First-principles data

Compound & Case & Functional & Result \\
\hline
[MoF3(OH)(H2O)2]⁻(aq) & octahedral coordination, spin quartet & B3LYP-D4/C-PCM with no outer waters & shortest Mo–F bond length 2.031 angstrom; longest Mo–F bond distance 2.053 angstrom; bond length R(Mo–OH) 2.051 angstrom; minimum Mo–O(H2O) bond distance 2.243 angstrom; greatest molybdenum–oxygen bond length to an aqua ligand 2.268 angstrom \\
uncharged aqueous species [MoF5(H2O)] & S = 1/2 state in an octahedral environment & B3LYP-D4/C-PCM with no outer waters & shortest Mo–F bond length 1.846 angstrom; longest Mo–F bond distance 1.901 angstrom; Mo–Ow bond distance 2.095 angstrom \\
[MoF2(OH)2(H2O)2]⁻(aq) & octahedral coordination, spin quartet & B3LYP-D4/C-PCM with no outer waters & shortest Mo–F bond length 2.034 angstrom; longest Mo–F bond distance 2.077 angstrom; minimum Mo–OH bond distance 2.055 angstrom; largest Mo–O(hydroxido) bond distance 2.084 angstrom; minimum Mo–O(H2O) bond distance 2.241 angstrom; greatest molybdenum–oxygen bond length to an aqua ligand 2.270 angstrom \\
uncharged aqueous species [MoF2(OH)2(H2O)2] & distorted octahedral, triplet & B3LYP-D4/C-PCM with no outer waters & shortest Mo–F bond length 1.961 angstrom; longest Mo–F bond distance 1.978 angstrom; minimum Mo–OH bond distance 1.906 angstrom; largest Mo–O(hydroxido) bond distance 1.927 angstrom; minimum Mo–O(H2O) bond distance 2.194 angstrom; greatest molybdenum–oxygen bond length to an aqua ligand 2.291 angstrom \\
aqueous [MoF3(OH)(H2O)2] & distorted octahedral, triplet & B3LYP-D4/C-PCM with no outer waters & shortest Mo–F bond length 1.929 angstrom; longest Mo–F bond distance 1.972 angstrom; bond length R(Mo–OH) 1.886 angstrom; minimum Mo–O(H2O) bond distance 2.189 angstrom; greatest molybdenum–oxygen bond length to an aqua ligand 2.274 angstrom \\